First-principles data

formula, space group, system, method, remark, result
MnFeNi2 intermetallic, "P4/mmm, tetragonal", "point defect H_i^{×}, 32 atoms/cell", r2SCAN meta-GGA, -, density of states N(E) averaged over approximately E_F ± 0.4 eV 0.674 states/eV per atom; net μ_spin per cell 0.001 Bohr magnetons; largest local magnetic moment (spin contribution) 3.630 Bohr magnetons
LuPd2Si2 (lutetium palladium silicide), "I4/mmm, tetragonal", "point defect V_Si^{×}, 25 atoms/cell", DFT (PBEsol), -, density of states N(E) averaged over approximately E_F ± 0.4 eV 0.498 states/eV per atom
MgZr6Sn intermetallic, "P-6m2, hexagonal", -, rSCAN, -, density of states N(E) averaged over approximately E_F ± 0.4 eV 0.854 states/eV per atom
CMoN2Nb2, "P3m1, trigonal", -, r2SCAN meta-GGA, -, density of states N(E) averaged over approximately E_F ± 0.4 eV 0.203 states/eV per atom
Ca2AgIn8 intermetallic, "P4/mmm, tetragonal", "point defect V_Ag^{×}, 44 atoms/cell", HSE06 hybrid DFT, -, density of states N(E) averaged over approximately E_F ± 0.4 eV 0.384 states/eV per atom
GdV2O4 (gadolinium vanadium oxide), "I41/amd, tetragonal", -, r2SCAN meta-GGA, not the ground state, density of states N(E) averaged over approximately E_F ± 0.4 eV 0.284 states/eV per atom; spin polarization P close to the Fermi level 98.95 %; largest local magnetic moment (spin contribution) 6.774 Bohr magnetons
PdSi, P4/nmm, -, r2SCAN+rVV10, -, density of states N(E) averaged over approximately E_F ± 0.4 eV 0.244 states/eV per atom
Mg6CoSn2 intermetallic, "P-62m, hexagonal", "point defect Sn_i^{×}, 27 atoms/cell", HSE06 hybrid DFT, -, density of states N(E) averaged over approximately E_F ± 0.4 eV 0.251 states/eV per atom; spin polarization P close to the Fermi level 4.75 %; net μ_spin per cell 2.345 Bohr magnetons; largest local magnetic moment (spin contribution) 1.397 Bohr magnetons
body-centered cubic Mo, -, "point defect Sr_Mo, with 1.85% strontium", HISS, -, density of states N(E) averaged over approximately E_F ± 0.4 eV 0.433 states/eV per atom
MgPt2 intermetallic, "I41/amd, tetragonal", "point defect Pt_Mg^{×}, 24 atoms/cell", HISS, -, density of states N(E) averaged over approximately E_F ± 0.4 eV 0.350 states/eV per atom
Ti3In intermetallic, "Pm-3m, cubic", "point defect Ti_In^{×}, 32 atoms/cell", HISS, -, density of states N(E) averaged over approximately E_F ± 0.4 eV 0.822 states/eV per atom
Ta2V3Ni intermetallic, "R-3m, rhombohedral", -, HISS, -, density of states N(E) averaged over approximately E_F ± 0.4 eV 0.772 states/eV per atom
Hf7PdN8 (hafnium palladium nitride), "Cm, monoclinic", far configuration, r2SCAN-L, doubtful: a label or description may not fit the structure that was computed, density of states N(E) averaged over approximately E_F ± 0.4 eV 0.230 states/eV per atom
Zr2Si (zirconium silicide), "I4/mcm, tetragonal", -, HSEsol, -, density of states N(E) averaged over approximately E_F ± 0.4 eV 0.388 states/eV per atom
BaIr8P4 (barium iridium phosphide), "P-1, triclinic", -, HSE06 hybrid DFT, -, density of states N(E) averaged over approximately E_F ± 0.4 eV 0.291 states/eV per atom
Mg2Nb16C9 (magnesium niobium carbide), "C2/m, monoclinic", close dopant pair, r2SCAN meta-GGA, -, density of states N(E) averaged over approximately E_F ± 0.4 eV 0.487 states/eV per atom
Mg6CuGa intermetallic, "Amm2, orthorhombic", -, r2SCAN meta-GGA, -, density of states N(E) averaged over approximately E_F ± 0.4 eV 0.307 states/eV per atom
AlTe, Fm-3m, -, DFT-LDA, -, density of states N(E) averaged over approximately E_F ± 0.4 eV 0.412 states/eV per atom
UPdGa intermetallic, "P31m, trigonal", "point defect V_Ga^{×}, 27 atoms/cell", DFT-LDA, -, density of states N(E) averaged over approximately E_F ± 0.4 eV 2.025 states/eV per atom; spin polarization P close to the Fermi level 58.74 %; net μ_spin per cell 18.36 Bohr magnetons; largest local magnetic moment (spin contribution) 1.821 Bohr magnetons
ordered InAs0.4Sb0.6, "C2/m, monoclinic", "point defect V_In^{×} (next to 3 As and 3 Sb), 30 atoms/cell", DFT (PBEsol), -, density of states N(E) averaged over approximately E_F ± 0.4 eV 0.465 states/eV per atom
PtCuAl2, Fm-3m, -, HSE06 hybrid DFT, -, density of states N(E) averaged over approximately E_F ± 0.4 eV 0.177 states/eV per atom
L12 TaRh3, Pm-3m, "Cr substituting for Ta, 1 in 8", r2SCAN meta-GGA, -, density of states N(E) averaged over approximately E_F ± 0.4 eV 0.623 states/eV per atom
Sc3Ti2TaN6, C2/m, "Nb substituting for Ti, 1 in 6", r2SCAN meta-GGA, -, density of states N(E) averaged over approximately E_F ± 0.4 eV 0.325 states/eV per atom
CaYIr2Ga intermetallic, "C2, monoclinic", -, DFT (PBEsol), -, density of states N(E) averaged over approximately E_F ± 0.4 eV 0.505 states/eV per atom
gamma-TiAl, P4/mmm, -, DFT-LDA, -, density of states N(E) averaged over approximately E_F ± 0.4 eV 0.919 states/eV per atom
Au4Cu3Zn intermetallic, "C2/m, monoclinic", "point defect Pd_Cu (next to 8 Au and 4 Zn), 1-in-12 replacement", HSE06 hybrid DFT, -, density of states N(E) averaged over approximately E_F ± 0.4 eV 0.246 states/eV per atom
Cr3Al intermetallic, "Pm-3n, cubic", -, DFT-LDA, -, density of states N(E) averaged over approximately E_F ± 0.4 eV 0.630 states/eV per atom
Zr2PdSi2 (zirconium palladium silicide), "Immm, orthorhombic", -, HSE06 hybrid DFT, -, density of states N(E) averaged over approximately E_F ± 0.4 eV 0.458 states/eV per atom
Ir3RhAl6 intermetallic, "P3m1, trigonal", "point defect V_Al^{×} (site 5 of 6), 30 atoms/cell", HSE12s, -, density of states N(E) averaged over approximately E_F ± 0.4 eV 0.421 states/eV per atom
Ca2Ag2Al3 intermetallic, "C2/m, monoclinic", "point defect Pd_Ag, 1-in-12 replacement", DFT (PBEsol), -, density of states N(E) averaged over approximately E_F ± 0.4 eV 0.484 states/eV per atom
BaAuZn2Ga intermetallic, "Fmm2, orthorhombic", -, r2SCAN meta-GGA, -, density of states N(E) averaged over approximately E_F ± 0.4 eV 0.466 states/eV per atom
NbS (niobium sulfide), "P3m1, trigonal", "point defect B_S, 1-in-18 replacement", HISS, -, density of states N(E) averaged over approximately E_F ± 0.4 eV 0.447 states/eV per atom